Simulation summary

With HSEsol, we obtain for TiAl31Bi16Sb16 (#5) (remark: the magnetic order is undecided) a magnetic moment of 0.0 μB per atom.
With r2SCAN, we obtain for the A15 Ti3Ir (321) surface (#223) a work function of 3.7 eV.
With r2SCAN, we obtain for the Ti8C5 (01-12) surface (#166) a surface energy of 2.1 J/m².
Calculations on YSBr (Pmmn) with DD-r2SCANH with spin-orbit coupling yield a calculated band gap of 4.7 eV.
Calculations on K3NpO4(O2) (P21/c) with r2SCAN yield a volume of 17 Å³ per atom.
Calculations on the CuSn2Sb3 (021) surface (#9) with r2SCAN yield a surface energy of 0.6 J/m².
Calculations on double perovskite Ca2FeWO6 (element: O, u: W 0) with r2SCAN+U with 0 eV on W yield an energy of a vacancy of O in a face of 5.07 eV.
Calculations on Li3Nd3Te2O12 (#230) (element: Li) with PBEsol (remark: 4f moments left out) yield a volume that the loosest Li atom takes up of -1.5 Å³ and a change of the cell's net moment with one Li atom removed of 0.97 μB.
With r2SCAN+rVV10, we obtain for the NaCl-type MgSe (100) surface an ionization energy of 5.5 eV.
Calculations on Ca2AlNbO6 (#225) with DD-r2SCANH with spin-orbit coupling yield an excess of the least direct gap over the band gap by DD-r2SCANH of 0.00 eV.
Calculations on SrCaCu2 (Pmma) with r2SCAN yield a volume of 26 Å³ per atom.
Calculations on La3Pd4As4 (#71) with r2SCAN yield a magnetic moment of 0.0 μB per atom.
Calculations on GeTe2 (P21/c) with r2SCAN+rVV10 yield a bulk modulus of 12 GPa.
Calculations on BaSiTeO6 (#149) with r2SCAN for the defects, against the other code's G0W0 band edges yield a p-type doping limit above G0W0's valence-band top of 3.09 eV and a n-type doping limit below G0W0's conduction-band bottom of 1.20 eV.
Calculations on the I vacancy in K2HfI6 (#12) with the study of a defect in DD-RSH-CAM (in r2SCAN+rVV10's lattice) yield a defect's deepest level by DD-RSH-CAM, from the nearer band edge of 0.98 eV and an anion vacancy's donor level below the conduction-band bottom, by DD-RSH-CAM of 0.98 eV.
Calculations on the Sc3SiTe2 (10-1) surface (#12) with r2SCAN+rVV10 yield a work function of 3.7 eV.
Calculations on O in an interstitial position in Ca2Ga3 (#43) with r2SCAN yield a binding energy of one added O atom of 4.13 eV, a volume that one added O atom takes up of 10.3 Å³ and a change of the cell's net moment with one O atom added of 0.00 μB.
With a hydrogen-like model (on r2SCAN's band mass), we obtain for interstitial Ga in Mg2C (Fm-3m) (remark: a hydrogen-like estimate) a defect's donor level by DD-RSH-CAM, below the conduction-band bottom of 0.02 eV.
Calculations on the Hf2NbTl (001) surface (#123) with RPBE yield an adsorption energy of H by RPBE of -0.73 eV.
Calculations on the Mg4NiPb (001) surface (#125) (spin-unpolarized) with r2SCAN yield a work function of 4.2 eV.
With band alignment (HSE06, as a correction to r2SCAN), we obtain for the La2CrO6 (20-1) surface (#15) a barrier for electrons from cubic SiC by HSE06 of 0.50 eV, a barrier for holes from cubic SiC by HSE06 of 0.81 eV and a limiting barrier from cubic SiC by HSE06 at the most stable face of 0.50 eV.
Calculations on Bi4GeTe7 (#164) with the study of doping limits (r2SCAN+rVV10, against HSE06's band edges) yield a n-type doping limit below the conduction-band bottom of 0.52 eV and a p-type doping limit above the valence-band top of 0.37 eV.
Calculations on SrPb3S4 (#166) with HSE06 yield a volume of 27 Å³ per atom.
Calculations on Lu3Ni2Ga4 (#62) with r2SCAN yield a bulk modulus of 101 GPa.
Calculations on CuCd2InSe4 (#121) with DD-r2SCANH with spin-orbit coupling yield an excess of the least direct gap over the band gap by DD-r2SCANH of 0.00 eV.
Calculations on the CeNiC2 (211) surface (#38) with r2SCAN yield a surface energy of 1.5 J/m².
Calculations on the BaTeO3 (11-1) surface (#11) with r2SCAN yield a surface energy of 0.3 J/m².
Calculations on trirutile Li2TiF6 with r2SCAN+rVV10 yield a bulk modulus of 61 GPa.
Calculations on the neutral N vacancy in Zr4NbN4 (#87) (N-rich conditions) with r2SCAN yield a formation energy of 3.9 eV.
With r2SCAN (on a learned potential's structures, which DFT didn't relax again where its forces were small, with any size correction from that potential's own relaxations), we obtain for NaCaVO4 (#63) (remark: here with no correction for the supercell's size) a migration barrier for interstitial Cu along the easiest path of 0.641 eV.
Calculations on Mn2VSi (Fm-3m) with r2SCAN yield a density of 7.03 g/cm³, an energy above competing phases of -22 meV/atom, a cohesive energy of 4.35 eV/atom and a states at Fermi level of 0.44 per eV per atom.
With r2SCAN, we obtain for Ni2Sn (#194) a formation energy of -0.1 eV per atom.